At the HSE level, Ga vacancy (V_Ga) near the heterojunction of pseudomorphic Al0.25Ga0.75N with GaN(0001) (6.1 Å into Al0.25Ga0.75N from interface 2, N-face GaN (000-1) / Al0.25Ga0.75N, 4-fold N coordination) (remark: one site in one model; this method missed its lab check) shows a trap energy ET − EV for the 0/-1 transition, with respect to the GaN valence band of 1.32 eV, a trap depth below the GaN conduction band edge, 0/-1 transition of 1.89 eV, a trap energy ET − EV for the 0/-1 transition, with respect to the Al0.25Ga0.75N valence band of 1.58 eV, a trap depth below the Al0.25Ga0.75N conduction band edge, 0/-1 transition of 2.13 eV, a trap energy ET − EV for the -1/-2 transition, with respect to the GaN valence band of 1.67 eV and a trap depth below the GaN conduction band edge, -1/-2 transition of 1.54 eV. At the r²SCAN with semicore states level, an O atom (bonded to 2 In and 2 Ga at 1.90 to 2.29 Å) in amorphous In-Ga-O with In:Ga = 1:2 (pristine structure from quench run 3) (remark: such values missed their lab check; a learned potential made the glass; the sign means little, as η is near 1) shows a ¹⁷O NMR quadrupolar coupling parameter C_Q of -2.77 MHz. At the r²SCAN level, BAs (F-43m) with 3.12% of the As atoms replaced by O (1.1×10²¹ cm⁻³) (periodic doping, neutral dopants in a C2v configuration, cell held at the pristine r2SCAN size and shape, no spin-orbit interaction) (remark: not checked against measurements; another form is close in energy, and other methods may prefer it) shows a total spin moment per impurity of 1 μ_B, a μ(O) of 0.03 μ_B and a magnetic moment on the atoms neighboring O of 0.41 μ_B. According to r²SCAN+rVV10, the reaction O-WF5* + Me2NNH2 → O-WF4(NHNMe2)* + HF (co-reactant's ligand exchange; following O-H* + WF6 → O-WF5* + HF; the grafted W is bonded to one O of the surface) on (101) face of α-cristobalite (SiO2) bearing 4.9 single silanols (≡Si–OH) per square nanometre (calculated in a cell of 1.63 square nanometers) (remark: charges from the smooth valence density) has an AIM charge of the reacting O atom in the transition structure of -1.46 e, an AIM charge of the reacting W atom in the transition structure of 3.20 e, an AIM charge of the reacting F atom in the transition structure of -0.75 e and an AIM charge of the reacting N atom in the transition structure of -0.87 e.